Au2 Ga1 Mg3 Y3 (space group P6̄2m) by DFT (r2SCAN) → imaginary part of the interband dielectric function at 3 eV 8.2, imaginary part of the interband dielectric function at 5 eV 6.7
At1 F1 Yb1 (space group P4/nmm) by r²SCAN+rVV10 → electron effective mass in the ab plane 0.20 m_e, effective mass of electrons along the crystallographic c axis 0.26 m_e
Al1 O2 Pt1 (space group P6₃/mmc) by DFT (r2SCAN) → CIE 1976 lightness 62, CIE a* 8, yellowness (b*) -1, C* (CIELAB color) 8
In1 Mn1 O6 W1 (space group P4₂nm) by r²SCAN+U → saturation magnetization 0.45 T
Ca2LaAu2 (space group Pmmn) by DFT (r2SCAN) → imaginary part of the interband dielectric function at 0.5 eV 73, imaginary part of the interband dielectric function at 0.75 eV 44, imaginary part of the interband dielectric function at 1 eV 27, imaginary part of the interband dielectric function at 1.25 eV 23, imaginary part of the interband dielectric function at 1.5 eV 20, imaginary part of the interband dielectric function at 2 eV 12
Ba1 O21 V8 (space group P1̄) by DFT (r2SCAN) → hole effective mass at 12 degrees from the crystallographic a direction 2.3 m_e, hole effective mass at 12° from the normal to the ac plane 13 m_e
In4 La15 Sn1 (space group P4/mmm) by DFT (r2SCAN) → La–La nearest-neighbor distance 3.56 angstrom, d_NN(La–Sn) 3.56 angstrom, d_NN(La–In) 3.58 angstrom
La1 Pd2 Sc1 Si2 (space group P3̄m1) by DFT (r2SCAN) → d_NN(Pd–Si) 2.50 angstrom, d_NN(Sc–Pd) 2.81 angstrom, d_NN(La–Si) 3.26 angstrom
Br4 Li1 Mn1 Tl1 (space group I4̄) by r²SCAN+U+rVV10 → ⟨μ_spin(Mn)⟩ including induced moments 5 μ_B
Ca2Co3O8 (space group P63mc) by r²SCAN+U → pressure coefficient of the band gap dE_g/dP -6.6 meV/GPa, computed slope of E_g versus the natural logarithm of volume 0.92 eV, computed a_V (lowest direct gap) 0.87 eV, log-log slope of magnetic moment versus volume 1.01, bulk modulus (K) 138 GPa
cubic perovskite AgMgF3 (space group Pm-3m) by DFT (r2SCAN) → volume 12.0 A^3/atom
Zr3Te2S4 (space group P3m1) by r²SCAN+rVV10 → enthalpy of formation -1.54 eV atom⁻¹
H6 Mn1 Na2 Rb1 (space group P2₁/c) by r²SCAN shifted to the HSE06 gap → refractive index n for 589 nm light polarised at 61° to the c axis 1.80, refractive index at 589 nm for light polarized at 25° to a 1.81, refractive index at 589 nm in a direction 6° from the b axis 1.84
Cr3 S8 Sn1 (space group R3̄m) by DFT (r2SCAN) → d_NN(Cr–S) 2.37 angstrom, d_NN(Sn–S) 2.55 angstrom
dolomite-type SrSn(BO₃)₂ by r²SCAN shifted to the HSE06 gap → lowest photon energy with direct absorption coefficient α_dir ≥ 1 μm⁻¹ 6.30 eV, computed absorption edge offset above E_g 0.54 eV, lowest photon energy with direct absorption coefficient α_dir ≥ 10 μm⁻¹ 6.85 eV, linear absorption coefficient (direct transitions, 589 nm) 0.00 per μm, ideal solar cell efficiency η (thickness L = 0.5 μm, direct absorption) 0.0 %
Br1 Ga1 Te1 (space group Cmc2₁) by r²SCAN + SOC → E_g (r2SCAN+SOC) 2.22 eV
Fe1 Ir1 Zn1 (space group Imm2) by DFT (r2SCAN) → density of states at the Fermi level 0.61 per eV per atom
Cu1 Pt4 Ti3 (space group Pmma) by DFT (r2SCAN) → Ti 3d electron count per atom (filled states) 2.8, occupied Ti 3d band centre relative to E_F -2.45 eV, Pt 5d electron count per atom (filled states) 8.9, occupied Pt 5d band centre relative to E_F -4.12 eV, Cu 3d electron count per atom (filled states) 9.7, occupied Cu 3d band centre relative to E_F -2.98 eV
Ta3SiN (space group Cmcm) by DFT (r2SCAN) → ħω_p (intraband, unscreened) 3.89 eV, smallest principal Drude plasma energy ħω_p 2.56 eV, energy of the lowest plasmon mode 21.71 eV, −ε′/ε″ (633 nm) 0.05, solar absorptance at zero transmittance 39 %, T_vis of a 10 nm film 22 %
Ba4 O1 Rh1 (space group Cmcm) by DFT (r2SCAN) → zz component of the Rh electric-field-gradient tensor in its principal axis system -5.09 ×10²¹ V/m², rhodium electric field gradient (EFG) asymmetry parameter 0.68, zz component of the O electric-field-gradient tensor in its principal axis system -1.17 ×10²¹ V/m², oxygen electric field gradient (EFG) asymmetry parameter 0.14, O quadrupolar coupling constant C_Q (absolute value) 0.725 MHz, highest-frequency O NQR line 0.217 MHz
La2Pt4Zn5 (space group Fmmm) by DFT (r2SCAN) → ε_1 at 633 nm -4.9, dielectric loss factor ε″ at 633 nm wavelength 14
Al2 Si4 Y3 (space group C2/m) by DFT (r2SCAN) → reflectivity at 450 nm 53 %, reflectivity at 550 nm 61 %, reflectivity at 633 nm 63 %, reflectivity at 650 nm 63 %
Cs1 Pt1 S2 (space group Cmcm) by r²SCAN+rVV10 → effective mass of electrons along the crystallographic c axis 0.82 m_e, electron m* (∥ a) 6.1 m_e, b-axis electron effective mass 7.8 m_e
Ba2Ag5Ga5 (space group Amm2) by DFT (r2SCAN) → reflectivity at 450 nm 58 %, reflectivity at 550 nm 59 %, reflectivity at 633 nm 61 %, reflectivity at 650 nm 61 %